formula & symmetry & case & functional & remark & formation energy [eV per atom] \\
\hline
Ga$_{2}$GeTe & R$\bar{3}$m & - & RPA@r2SCAN & - & 0.05 \\
Co$_{2}$NiCuAl$_{4}$ & Pmm2 & - & PBEsol & - & -0.53 \\
Mg$_{2}$Ag$_{2}$AsP & P4/nmm & 2 + 2 superlattice & LDA & doubtful: it includes the strain energy of another functional's geometry & -0.27 \\
SrAuSi & P-6m2 & - & r2SCAN & - & -0.72 \\
Zr$_{2}$Mn$_{2}$Co$_{2}$SnPb & P$\bar{4}$m2 & 1 + 1 superlattice & TM & not the ground state; doubtful: it includes the strain energy of another functional's geometry & -0.11 \\
Ta$_{4}$Al$_{3}$Si$_{3}$ & P2/c & 2 + 2 superlattice & PET-OMat-S (machine-learned potential) & - & -0.28 \\
LaCo & P63/mmc & - & WC & doubtful: it includes the strain energy of another functional's geometry & 0.04 \\
MgVIrZn & F-43m & - & HSE06 & - & -0.29 \\